| Compound | Symmetry | Case | Functional | Remark | E_form [eV] |
|---|---|---|---|---|---|
| SnGeTe3 | P-31m | neutral Sn vacancy, 30-atom cell, from the pure elements | DFT-HSE06 | doubtful: it includes the strain energy of another functional's geometry | 1.61 |
| Sc2GeO5 | C2/c | neutral O vacancy (site 7 of 8), 48-atom cell, from the pure elements | DFT-HSE06 | - | 6.77 |
| CaRhCu4 | F-43m | neutral Cu vacancy, 24-atom cell, from the pure elements | MACE-MPA-0 (machine-learned potential) | - | 0.83 |
| IrNaS2 | R-3m | neutral Na-on-Ir antisite defect (Na_Ir), 28-atom host supercell, chemical potentials taken from the elemental phases | DFT-HSE06 | doubtful: it includes the strain energy of another functional's geometry | 1.43 |
| Pd3Te4 | C2/m | neutral Pd vacancy (8-fold site), 28-atom cell, Pd-rich | DFT-r2SCAN | - | 0.60 |
| Sn2Si2CGe3 | Cmm2 | neutral Si vacancy (next to 1 C), 32-atom cell, from the pure elements | DFT-r2SCAN | - | 3.00 |
| SrZr2Pt2 | I4/mmm | neutral Pt interstitial, 25-atom cell, from the pure elements | DFT-PBEsol | - | -0.48 |
| Al3Cu2Ti | Pm | neutral missing Cu atom (v_Cu) (9-fold site), 24-atom host supercell, chemical potentials taken from the elemental phases | DFT-r2SCAN | - | 0.92 |
| Al2Co2Ge | P-3m1 | neutral Al-on-Ge antisite defect (Al_Ge), 30-atom host supercell, chemical potentials taken from the elemental phases | DFT-HSE06 | doubtful: it includes the strain energy of another functional's geometry | -0.17 |
| TiMoCo6 | P4/mmm | neutral Ti vacancy, 32-atom cell, from the pure elements | DFT-PBEsol | - | 4.62 |
| Sc2IrCu | P4/mmm | neutral Sc-on-Ir antisite, 32-atom cell, from the pure elements | MACE-MPA-0 (machine-learned potential) | - | 2.84 |
| AuCu5Ga2 | I4/mmm | neutral Au-on-Ga antisite, 32-atom cell, from the pure elements | DFT-PBEsol | doubtful | 0.30 |
| Pd6TaCa | P4/mmm | neutral H interstitial (H_i), 32-atom host supercell, chemical potentials taken from the elemental phases | PET-MAD-S 1.6 (machine-learned potential) | - | 0.08 |
| Si3CSn2 | Cm | neutral missing C atom (v_C), 36-atom host supercell, chemical potentials taken from the elemental phases | MS-B86bl | doubtful: it includes the strain energy of another functional's geometry | 0.40 |
| Ga4InP4As | R3m | neutral As-on-Ga antisite defect (As_Ga) (site 4 of 4), 30-atom host supercell, chemical potentials taken from the elemental phases | r2SCAN+D4 | - | 2.65 |
| SnCuCa | P31m | neutral Ca self-interstitial (Ca_i), 27-atom host supercell, chemical potentials taken from the elemental phases | DFT-PBEsol | doubtful: the cell, or its vacuum, may be too small for this result | 2.41 |